Computed values

DFT (r2SCAN) gives NiIr4ZnGa2 (space group #123) an unscreened plasma frequency of 5.05 eV, a root mean square (RMS) electron velocity on the Fermi surface of 5.82 ×10⁵ m/s, a figure of merit ρ_0λ of 14.1 ×10⁻¹⁶ Ω m², a smallest principal plasma frequency of 4.70 eV, a highest plasma frequency ω_p in any direction of 5.22 eV and a ρλ along the most favorable axis of 13.1 ×10⁻¹⁶ Ω m². DFT (r2SCAN) gives Mo5P4 (space group #87) an unscreened plasma frequency of 3.57 eV, a root mean square (RMS) electron velocity on the Fermi surface of 4.64 ×10⁵ m/s, a figure of merit ρ_0λ of 18.4 ×10⁻¹⁶ Ω m², a smallest principal plasma frequency of 2.43 eV, a highest plasma frequency ω_p in any direction of 5.14 eV and a ρλ along the most favorable axis of 8.83 ×10⁻¹⁶ Ω m². DFT (r2SCAN) predicts that Ca2Ni2In (space group #15) has an unscreened plasma frequency of 2.76 eV, a root mean square (RMS) electron velocity on the Fermi surface of 3.30 ×10⁵ m/s, a figure of merit ρ_0λ of 24.0 ×10⁻¹⁶ Ω m², a smallest principal plasma frequency of 2.36 eV, a highest plasma frequency ω_p in any direction of 3.34 eV and a ρλ along the most favorable axis of 18.8 ×10⁻¹⁶ Ω m². DFT (r2SCAN) predicts that Ca2Zn3Al5 (space group #72) has an unscreened plasma frequency of 4.69 eV, a root mean square (RMS) electron velocity on the Fermi surface of 7.54 ×10⁵ m/s, a figure of merit ρ_0λ of 18.4 ×10⁻¹⁶ Ω m², a smallest principal plasma frequency of 3.62 eV, a highest plasma frequency ω_p in any direction of 5.28 eV and a ρλ along the most favorable axis of 15.8 ×10⁻¹⁶ Ω m². DFT (r2SCAN) predicts that Mg2HfFe9 (space group R-3m) has an unscreened plasma frequency of 3.76 eV, a root mean square (RMS) electron velocity on the Fermi surface of 3.40 ×10⁵ m/s, a figure of merit ρ_0λ of 15.5 ×10⁻¹⁶ Ω m², a smallest principal plasma frequency of 3.48 eV, a highest plasma frequency ω_p in any direction of 3.90 eV and a ρλ along the most favorable axis of 15.0 ×10⁻¹⁶ Ω m². DFT (r2SCAN) gives Ta12Cr (space group R-3m) an unscreened plasma frequency of 2.38 eV, a root mean square (RMS) electron velocity on the Fermi surface of 2.61 ×10⁵ m/s, a figure of merit ρ_0λ of 25.4 ×10⁻¹⁶ Ω m², a smallest principal plasma frequency of 2.07 eV, a highest plasma frequency ω_p in any direction of 2.52 eV and a ρλ along the most favorable axis of 25.0 ×10⁻¹⁶ Ω m². DFT (r2SCAN) predicts that PtZnGa (space group #131) has an unscreened plasma frequency of 7.11 eV, a root mean square (RMS) electron velocity on the Fermi surface of 9.59 ×10⁵ m/s, a figure of merit ρ_0λ of 9.80 ×10⁻¹⁶ Ω m², a smallest principal plasma frequency of 7.01 eV, a highest plasma frequency ω_p in any direction of 7.16 eV and a ρλ along the most favorable axis of 9.46 ×10⁻¹⁶ Ω m². r2SCAN+rVV10 gives rock-salt EuSe an unscreened plasma frequency of 1.00 eV, a root mean square (RMS) electron velocity on the Fermi surface of 2.11 ×10⁵ m/s, a figure of merit ρ_0λ of 118 ×10⁻¹⁶ Ω m² and a spin polarization P of the electric current of 96 %. DFT (r2SCAN) gives In15SnO24 (space group #148) an unscreened plasma frequency of 2.34 eV, a root mean square (RMS) electron velocity on the Fermi surface of 9.27 ×10⁵ m/s, a figure of merit ρ_0λ of 82.9 ×10⁻¹⁶ Ω m², a smallest principal plasma frequency of 2.33 eV, a highest plasma frequency ω_p in any direction of 2.35 eV and a ρλ along the most favorable axis of 82.3 ×10⁻¹⁶ Ω m². DFT (r2SCAN) predicts that Ti2NiRh2CuAl2 (space group #115) has an unscreened plasma frequency of 2.48 eV, a root mean square (RMS) electron velocity on the Fermi surface of 2.86 ×10⁵ m/s, a figure of merit ρ_0λ of 23.9 ×10⁻¹⁶ Ω m², a smallest principal plasma frequency of 2.36 eV, a highest plasma frequency ω_p in any direction of 2.54 eV and a ρλ along the most favorable axis of 23.5 ×10⁻¹⁶ Ω m². DFT (r2SCAN) gives AgAu4Zn15 (space group #123) an unscreened plasma frequency of 8.13 eV, a root mean square (RMS) electron velocity on the Fermi surface of 12.8 ×10⁵ m/s, a figure of merit ρ_0λ of 10.1 ×10⁻¹⁶ Ω m², a smallest principal plasma frequency of 7.93 eV, a highest plasma frequency ω_p in any direction of 8.23 eV and a ρλ along the most favorable axis of 9.82 ×10⁻¹⁶ Ω m². DFT (r2SCAN) gives LaMgPd2P2 (space group #164) an unscreened plasma frequency of 3.83 eV, a root mean square (RMS) electron velocity on the Fermi surface of 5.31 ×10⁵ m/s, a figure of merit ρ_0λ of 19.3 ×10⁻¹⁶ Ω m², a smallest principal plasma frequency of 2.21 eV, a highest plasma frequency ω_p in any direction of 4.42 eV and a ρλ along the most favorable axis of 15.2 ×10⁻¹⁶ Ω m².